{"formula": "hydroxyl-covered (111) facet of bixbyite-structured Y₂O₃ carrying 3.1 bridged OH groups per square nanometer, after taking up 2.1 HCl per square nanometer", "case": "surface area of 1.94 nm² per cell", "xc": "r2SCAN+rVV10", "remark": "a rebuilt layer, which a real surface needn't reach", "number of broken back bonds per cell": 3}
{"formula": "gaseous SbH2(NHtBu)", "case": "name: (tert-butylamido)dihydridoantimony", "xc": "PBE0-D3(BJ)//ωB97X-D3(BJ)", "remark": "not checked against measurements", "first vertical ionization energy [eV]": 8.32}
{"formula": "β-Si₃N₄(0001) functionalized with NH₂ at 6.0/nm² and NH at 6.0/nm²", "case": "band of the symmetric N-H stretch of weakly hydrogen-bonded NH2 bonded to Hf and Si (the higher in wavenumber of 2 such; one mode per cell) at the reacting site after the step N-HfCl2(NH2)* + NH3 → N-HfCl(NH2)2* + HCl (earlier: HfCl4 binds at N-H and loses Cl as HCl, then NH3 replaces the grafted group's Cl with NH2, releasing HCl), in-plane cell area of 1.5 nm²", "xc": "rev-vdW-DF2", "remark": "not checked against measurements; the product may have lower forms", "IR intensity per cell with the field normal to the surface [km/mol]": 0.7}
{"formula": "adsorbed Re 2-mer on clean rutile-type TiO₂(110)", "case": "no chemical reaction with the support", "xc": "HSE06+D3(BJ)//r2SCAN+rVV10", "remark": "the same calculation in r2SCAN+rVV10 missed its lab check; the heaped form may be barely stable, or a saddle; depends on the slab's thickness", "total energy difference, heaped or upright configuration minus flat-lying configuration [eV]": 1.28}
{"formula": "gas-phase dissociation YH(NEtMe)2 → Y(NEtMe)2 + H", "xc": "r2SCAN-D4//ωB97X-D3(BJ)", "remark": "not checked against measurements", "energy required to break the bond at T = 0 K [eV]": 2.97}
{"formula": "amorphous oxide of Ga and Zn in the atomic ratio 1:2", "case": "O atom (neighbours Ga at 1.83 Å (which has 4 O), Zn at 1.94 Å (4 O), Zn at 2.01 Å (4 O)), undefected host, quenched structure no. 6, broadening width 1 eV, energies corrected to reproduce the experimental peak in ZnO", "xc": "LAK with a full core hole on r2SCAN geometries", "remark": "such values missed their lab check; a learned potential made the glass", "photon energy at which the O K-edge absorption cross section first reaches 0.25 Mb [eV]": 531.86, "O K-edge absorption centroid position in the 528–548 eV window [eV]": 538.55, "O K-edge NEXAFS peak position (1st of 4) [eV]": 534.1, "absorption peak position E_peak at the O K edge (peak 2 of 4) [eV]": 536.7, "oxygen K-edge NEXAFS peak position (3rd peak out of 4) [eV]": 540.7, "4th peak energy in O K-XANES (of 4 peaks) [eV]": 546.1}
{"formula": "Si₀.₅Ge₀.₅(100)-p(2×2) (clean, asymmetric-dimer model)", "case": "C atom (in C6H18N3Sn; bonded to 3 H and N; one of 6 alike) of reacted Sn(NMe2)4 (split into C6H18N3Sn (on Ge and Si) and C2H6N (on Si)), coverage 0.82 × 10¹⁴ cm⁻²", "xc": "HSE06 ΔSCF on r2SCAN+rVV10 geometries", "remark": "not checked against measurements; one random arrangement of the alloy; other products may be lower", "XPS chemical shift of C 1s relative to carbon bonded to 3 H and N in gaseous tetrakis(dimethylamino)tin [eV]": -0.54}
{"formula": "α-cristobalite SiO2(101) with 4.9 single silanols per nm²", "case": "band of the C-C stretch of CH bonded to two C and Hf (mixed with the bend of CH bonded to two C and Hf; C-C stretch of CH3 bonded to C; the highest in wavenumber of 3 such; 2 modes per cell) at the reacting site after the step O-H* + Hf(MeCp)2Me(OMe) → O-Hf(MeCp)2Me* + MeOH, 1.6 nm² cell", "xc": "PBEsol", "remark": "not checked against measurements; the product may have lower forms; rough, from few k-points", "infrared band strength per cell, summed over the two in-plane axes [km/mol]": 28}
{"formula": "thermal ALD of Ir on Ir(111) from Ir(Me-amd)(CO)2, then O3", "case": "doses: 10 Pa for 2 s then 100 Pa for 10 s, with 5 s purges, Me-amd: N,N'-dimethylacetamidinate", "xc": "a mean-field microkinetic model on RPBE//rev-vdW-DF2 (worse than guessing on published processes)", "remark": "this model missed its lab check; the model has no sink for the precursor's carbon, so any that stays limits growth; saturation is unsure, as dense layers rebuild the surface; etching; that may be false, as this functional puts deposition too far uphill; etching may be this functional's error", "net Ir growth per cycle at 100 °C [atoms/nm²]": -1.3}
{"formula": "Si–N bond cleavage in the silicon nitride cluster model Si(NHSiH₃)₂(NH₂)-NHSiH₃ by HF with H₃PO₄ in aqueous solution", "case": "associative mechanism, 3 additional explicit waters, preformed etchant complex at 1 mol/L", "xc": "LC-ωPBE-D3(BJ)/SMD//B3LYP-D4", "remark": "this method missed its lab check", "ΔG(separated reactants → reactant complex) at 25 °C [kJ/mol]": -15.9, "ΔG‡(TS1) vs. separated reactants (Si–F formation + H transfer, 25 °C) [kJ/mol]": 20.5, "Gibbs free energy at 25 °C of adduct intermediate Int1 referenced to the infinitely separated reactants [kJ/mol]": -45.7, "Gibbs free energy of the second transition state (H transfer) relative to the separated reactants at 25 °C [kJ/mol]": -44.0, "Gibbs energy ΔG of the 2nd intermediate (addition complex) relative to the infinitely separated reactants at 25 °C [kJ/mol]": -49.4, "ΔG(TS3, Si–N cleavage) vs. separated reactants at 25 °C [kJ/mol]": -23.7}
{"formula": "Mg_1 on clean ZrN(100)", "xc": "rev-vdW-DF2", "remark": "the same calculation in r2SCAN+rVV10 missed its lab check on barriers; the program warned about an electronic state", "adatom migration barrier for hopping in the most favorable direction [eV]": 0.361}
{"formula": "amorphous multicomponent oxide with In, Ga and Zn cations in a mole ratio of 1:1:2", "case": "Zn atom (bonded to 5 O; to 4 O without the defect; 1.85 Å from the defect) at an O vacancy (charge +2; the missing O was bonded to 2 In and 2 Zn; nearest metals Zn at 1.8 Å, In at 2.3 Å, In at 2.3 Å, Zn at 2.8 Å and Ga at 3.3 Å)", "xc": "r2SCAN", "remark": "not checked against measurements; a learned potential made the glass; without the cell's charged background, about 0.2 eV higher per unit of positive charge; with the core hole its sign may differ", "initial-state chemical shift of the Zn 1s binding energy from its mean in the defect-free film [eV]": 0.04, "Zn 1s binding energy shift in the initial-state approximation, relative to the same atom without the defect [eV]": -0.01}
{"formula": "orthorhombic RhSi", "sg": "Pnma, orthorhombic", "case": "vacancy-mediated molybdenum diffusion, Rh sublattice, paired with V_Rh, lattice parameters b < a < c", "xc": "optB86b-vdW on r2SCAN geometries", "remark": "not checked against measurements; an upper bound; activation energies built on it missed their lab check", "migration barrier E_m (∥ [010]) [eV]": 2.63, "upper bound on the migration barrier within the (001) plane [eV]": 2.84, "upper bound on the migration barrier for three-dimensional diffusion [eV]": 3.38, "peak energy of the highest impurity–vacancy exchange step, measured from the most strongly bound impurity–vacancy pair [eV]": 2.63}
{"formula": "CH₃OH* dissociating to CH₃O* + H* on Ru(0001) at 3.1 Me-amd/nm²", "case": "1.59 nm² cell, Me-amd: N,N'-dimethylacetamidinate", "xc": "r2SCAN+rVV10//rev-vdW-DF2", "remark": "the same calculation in rev-vdW-DF2 missed its lab check on clean surfaces' barriers", "intrinsic activation energy of the surface step, from the adsorbed reactant [eV]": 0.55, "activation barrier for the back reaction starting from separately adsorbed products [eV]": 1.23, "apparent activation energy relative to the gas-phase reactant [eV]": 0.20}
{"formula": "AlI₃ on Al/Rh-terminated RhAl(110) with 3.0 preadsorbed PF₃ per nm²", "case": "in-plane cell area 1.01 nm²", "xc": "rev-vdW-DF2", "remark": "a bond is so stretched that an adsorbate may be little more than its pieces; an adsorbed state may be short-lived; it may split as it lands", "d(Al_ads–Rh_surf), shortest [angstrom]": 2.41, "d_min(Al_ads-Al_surf) [angstrom]": 2.85, "d(I_ads–Rh_surf), shortest [angstrom]": 2.79, "d(I_ads–Al_surf), shortest [angstrom]": 2.84, "intramolecular Al–I bond length of the adsorbed species [angstrom]": 2.50}
{"formula": "pristine Cu(110)", "case": "ordered monolayer of the thiol C10H5F17S (R-SH → RS* + ½ H2, R = 1H,1H,2H,2H-perfluorodecyl)", "xc": "rev-vdW-DF2", "remark": "this kind of calculation missed its lab check; without the metal adatoms that real thiolates bind", "coverage Γ of lowest E per molecule (tested at 2.79, 3.19 and 3.72) [molecules/nm²]": 2.79}
{"formula": "gaseous SiMeCl3", "case": "name: trichloro(methyl)silane", "xc": "binary-encounter-Bethe (BEB) theory on G0W0 levels//ωB97X-D3(BJ)", "remark": "not checked against measurements", "total electron impact ionisation cross-section at 100 eV [Å²]": 15.1, "total electron impact ionisation cross-section at 200 eV [Å²]": 11.6, "total electron impact ionisation cross-section at 500 eV [Å²]": 6.63, "total electron impact ionisation cross-section at 1000 eV [Å²]": 3.97}
{"formula": "amorphous oxide of In and Ga in the atomic ratio 1:5", "case": "Ga atom (bonded to 4 O and 1 H; to 4 O without the defect; 2.11 Å from the defect) at interstitial H (charge -1; as H on metal; nearest metals Ga at 1.6 Å, Ga at 2.1 Å, In at 2.9 Å, Ga at 3.0 Å and Ga at 3.0 Å)", "xc": "r2SCAN", "remark": "such values missed their lab check; a learned potential made the glass; usually not the lowest form at this charge", "quadrupole interaction constant C_Q of the ⁷¹Ga nucleus [MHz]": -12.5, "EFG tensor asymmetry": 0.72}
{"formula": "aqueous cleavage of the Ge-Ge bond of GeH3-GeH3 (a cluster model of germanium) by HF2⁻ with NH4⁺", "case": "direct reaction with 1 M pre-associated etchant without forming an adduct, 3 extra explicit solvent waters", "xc": "r2SCAN-D4/SMD//B3LYP-D4", "remark": "this method missed its lab check; ωB97M-V's barriers for Ge and SiGe are far above those from measured etch rates", "ΔG‡(25 °C, largest rise from reactants or any earlier minimum) [kJ/mol]": 143.7, "log10 k (Eyring, per bond, k in s⁻¹, 25 °C, 1 M preassociated etchant)": -12.4}
{"formula": "amorphous oxide of In and Ga in the atomic ratio 3:1", "case": "O atom (bonded to 3 In and 1 Ga at 1.88 to 2.30 Å), defect-free, melt-quenched sample 8", "xc": "r2SCAN with semicore states", "remark": "such values missed their lab check; a learned potential made the glass", "¹⁷O C_Q [MHz]": -2.37}
{"formula": "AlN(101̄0) with coadsorbed OH and H, one on each first-layer Al and N atom, respectively", "case": "N atom (bonded to 2 C and Hf; one of 4 alike) of intact adsorbed Hf(NMe2)4, coverage 1.08 × 10¹⁴ cm⁻²", "xc": "r2SCAN ΔSCF on r2SCAN+rVV10 geometries", "remark": "its lab check passed, but had no case like this; the surface is metastable, as it has a lower form; at best metastable, as a reacted form is lower", "E_B(N 1s) (adsorbate-free surface E_vac = 0, calibrated to one experimental line) [eV]": 401.89, "N 1s BE shift from the substrate signal [eV]": 0.11, "initial-state component of the N 1s binding energy shift with respect to the substrate line [eV]": -0.45, "final-state contribution to the N 1s core-level shift relative to the substrate peak [eV]": 0.56}
{"formula": "pristine Pd(111)", "case": "ordered monolayer of the carboxylic acid C7H6O2 (R-COOH → RCOO* + ½ H2, R = phenyl), grafting density 5.09 molecules/nm², 2 per simulation cell", "xc": "rev-vdW-DF2", "remark": "not checked against measurements; r2SCAN+rVV10's magnetism here may be an artefact", "work function of the bare surface [eV]": 5.59}
{"formula": "monoclinic ZrO₂", "case": "manganese dopant on a zirconium site, charge +2, spin 1/2, about C1 symmetry, nucleus: O with 3 Zr at 2.16 to 2.23 Å, 2.96 Å from the atom with the most spin", "xc": "r2SCAN on HSE06 geometries", "remark": "the ground state is unsure; may be spin-contaminated; in a test radical the isotropic part was over 25% off the all-electron value", "isotropic part of the ¹⁷O hyperfine tensor [MHz]": 88.5, "anisotropic ¹⁷O hyperfine coupling constant b (A∥ = a + 2b) [MHz]": 108}
{"formula": "InGaZnO4", "sg": "P2/m", "case": "Al on Ga's site next to Li on Zn's site, with its cations ordered, net spin 1 μB at charge 0 and 0 μB at charge -1", "xc": "HISS", "remark": "the pair isn't bound at some charges; this method missed its lab check", "(0/-1) acceptor level above the valence band [eV]": 1.00, "(0/-1) acceptor level below the conduction band [eV]": 3.04}